{"formula": "Ca14MgAl", "sg": "Amm2", "xc": "r2SCAN", "Al quadrupolar coupling constant C_Q (absolute value) [MHz]": 4.47, "highest nuclear quadrupole resonance frequency of aluminum [MHz]": 1.33}
{"formula": "C24H16Cl2CuN2O4", "sg": "P-1", "xc": "r2SCAN+rVV10", "Cu quadrupolar coupling constant C_Q (absolute value) [MHz]": 24.9, "highest nuclear quadrupole resonance frequency of copper [MHz]": 12.5, "electric field gradient V_zz at Cl [×10²¹ V/m²]": 34.1, "Cl-site field-gradient asymmetry parameter": 0.12, "Cl quadrupolar coupling constant C_Q (absolute value) [MHz]": 67.3, "highest nuclear quadrupole resonance frequency of chlorine [MHz]": 33.7}
{"formula": "Cu2 In1 Sc8", "sg": "C2/m", "xc": "r2SCAN", "In quadrupolar coupling constant C_Q (absolute value) [MHz]": 61.5, "highest nuclear quadrupole resonance frequency of indium [MHz]": 10.0}
{"formula": "Nd1 Pd1 Sb1", "sg": "P63/mmc", "xc": "r2SCAN", "Sb quadrupolar coupling constant C_Q (absolute value) [MHz]": 101, "highest nuclear quadrupole resonance frequency of antimony [MHz]": 30.4}
{"formula": "Br5 Cl1 Hf1 K2", "sg": "I4mm", "xc": "r2SCAN+rVV10", "Hf quadrupolar coupling constant C_Q (absolute value) [MHz]": 572, "highest nuclear quadrupole resonance frequency of hafnium [MHz]": 122, "electric field gradient V_zz at Cl [×10²¹ V/m²]": 4.35, "Cl-site field-gradient asymmetry parameter": 0.00, "Cl quadrupolar coupling constant C_Q (absolute value) [MHz]": 8.59, "highest nuclear quadrupole resonance frequency of chlorine [MHz]": 4.30}
{"formula": "Cu1 Ga2 La1 Pd1", "sg": "P4/nmm", "xc": "r2SCAN", "Pd quadrupolar coupling constant C_Q (absolute value) [MHz]": 13.8, "highest nuclear quadrupole resonance frequency of palladium [MHz]": 4.15, "electric field gradient V_zz at Cu [×10²¹ V/m²]": 1.24, "Cu-site field-gradient asymmetry parameter": 0.00, "Cu quadrupolar coupling constant C_Q (absolute value) [MHz]": 6.59, "highest nuclear quadrupole resonance frequency of copper [MHz]": 3.29}
{"formula": "Rb3Np3ZrSe8", "sg": "R-3m", "xc": "r2SCAN+rVV10", "Zr quadrupolar coupling constant C_Q (absolute value) [MHz]": 0.206, "highest nuclear quadrupole resonance frequency of zirconium [MHz]": 0.062}
{"formula": "Li2 Pb3 Se6 Zr1", "sg": "C2/m", "xc": "r2SCAN+rVV10", "Zr quadrupolar coupling constant C_Q (absolute value) [MHz]": 11.2, "highest nuclear quadrupole resonance frequency of zirconium [MHz]": 3.29}
{"formula": "Hf1 Sc2 Zr1", "sg": "Pmm2", "xc": "r2SCAN", "Zr quadrupolar coupling constant C_Q (absolute value) [MHz]": 14.7, "highest nuclear quadrupole resonance frequency of zirconium [MHz]": 4.10}
{"formula": "Al1 Pt2 Sr1", "sg": "Pnma", "xc": "r2SCAN", "Al quadrupolar coupling constant C_Q (absolute value) [MHz]": 5.01, "highest nuclear quadrupole resonance frequency of aluminum [MHz]": 1.46}
{"formula": "Ga3 La2 Pd4 Sb1", "sg": "P-4m2", "xc": "r2SCAN", "Sb quadrupolar coupling constant C_Q (absolute value) [MHz]": 201, "highest nuclear quadrupole resonance frequency of antimony [MHz]": 60.4}
{"formula": "Br4 In1 Rb1 Tl2", "sg": "P2/m", "xc": "r2SCAN+rVV10", "In quadrupolar coupling constant C_Q (absolute value) [MHz]": 5.05, "highest nuclear quadrupole resonance frequency of indium [MHz]": 0.825}
{"formula": "MnAuAl2", "sg": "P4/mmm", "xc": "r2SCAN", "Al quadrupolar coupling constant C_Q (absolute value) [MHz]": 0.989, "highest nuclear quadrupole resonance frequency of aluminum [MHz]": 0.297}
{"formula": "C6H4N2O10Zn", "sg": "C2/c", "xc": "r2SCAN+rVV10", "N quadrupolar coupling constant C_Q (absolute value) [MHz]": 0.955, "highest nuclear quadrupole resonance frequency of nitrogen [MHz]": 0.869}
{"formula": "As1 Ga1 O1 Sr1", "sg": "P63mc", "xc": "r2SCAN", "Ga quadrupolar coupling constant C_Q (absolute value) [MHz]": 17.3, "highest nuclear quadrupole resonance frequency of gallium [MHz]": 8.66, "electric field gradient V_zz at As [×10²¹ V/m²]": -12.1, "As-site field-gradient asymmetry parameter": 0.00, "As quadrupolar coupling constant C_Q (absolute value) [MHz]": 91.0, "highest nuclear quadrupole resonance frequency of arsenic [MHz]": 45.5}
{"formula": "Au2 Bi1 Cu2", "sg": "P4/mbm", "xc": "r2SCAN", "Bi quadrupolar coupling constant C_Q (absolute value) [MHz]": 101, "highest nuclear quadrupole resonance frequency of bismuth [MHz]": 16.9}
{"formula": "Cr1 Ge3 Sm1", "sg": "P63/mmc", "xc": "r2SCAN", "Ge quadrupolar coupling constant C_Q (absolute value) [MHz]": 8.40, "highest nuclear quadrupole resonance frequency of germanium [MHz]": 1.40}
{"formula": "In1 Pd1 Pt2 Sn2 Y3", "sg": "Amm2", "xc": "r2SCAN", "In quadrupolar coupling constant C_Q (absolute value) [MHz]": 117, "highest nuclear quadrupole resonance frequency of indium [MHz]": 19.5, "electric field gradient V_zz at Sn [×10²¹ V/m²]": -6.86, "Sn-site field-gradient asymmetry parameter": 0.32}
{"formula": "Ir1 Na1 O6 Sr3", "sg": "R-3c", "xc": "r2SCAN", "Sr quadrupolar coupling constant C_Q (absolute value) [MHz]": 48.0, "highest nuclear quadrupole resonance frequency of strontium [MHz]": 7.88, "electric field gradient V_zz at O [×10²¹ V/m²]": 9.14, "O-site field-gradient asymmetry parameter": 0.43, "O quadrupolar coupling constant C_Q (absolute value) [MHz]": 5.66, "highest nuclear quadrupole resonance frequency of oxygen [MHz]": 1.64}
{"formula": "Ca2 Cu6 La1", "sg": "P6/mmm", "xc": "r2SCAN", "La quadrupolar coupling constant C_Q (absolute value) [MHz]": 31.5, "highest nuclear quadrupole resonance frequency of lanthanum [MHz]": 6.76, "electric field gradient V_zz at Cu [×10²¹ V/m²]": 4.45, "Cu-site field-gradient asymmetry parameter": 0.33, "Cu quadrupolar coupling constant C_Q (absolute value) [MHz]": 23.7, "highest nuclear quadrupole resonance frequency of copper [MHz]": 12.0}
{"formula": "Bi1 Ca2 S1", "sg": "R-3m", "xc": "r2SCAN+rVV10", "Bi quadrupolar coupling constant C_Q (absolute value) [MHz]": 666, "highest nuclear quadrupole resonance frequency of bismuth [MHz]": 111, "electric field gradient V_zz at S [×10²¹ V/m²]": -0.31, "S-site field-gradient asymmetry parameter": 0.00, "S quadrupolar coupling constant C_Q (absolute value) [MHz]": 0.525, "highest nuclear quadrupole resonance frequency of sulfur [MHz]": 0.262}
{"formula": "Co2 Nb1 Sb2 Sc1", "sg": "Pmn21", "xc": "r2SCAN", "Nb quadrupolar coupling constant C_Q (absolute value) [MHz]": 8.79, "highest nuclear quadrupole resonance frequency of niobium [MHz]": 1.44}
{"formula": "Bi2 La1 Mg1", "sg": "P4/nmm", "xc": "r2SCAN+rVV10", "Mg quadrupolar coupling constant C_Q (absolute value) [MHz]": 0.636, "highest nuclear quadrupole resonance frequency of magnesium [MHz]": 0.191}
{"formula": "GdGaGe2O7", "sg": "P21/c", "xc": "r2SCAN", "Ga quadrupolar coupling constant C_Q (absolute value) [MHz]": 20.8, "highest nuclear quadrupole resonance frequency of gallium [MHz]": 11.8}